Calculated properties

Compound & Symmetry & Theory & DOS near E_F (about ±0.4 eV) [states/eV per atom] \\
\hline
Al4Cu3PtLa2 & C222, orthorhombic & MS-B86bl & 0.640 \\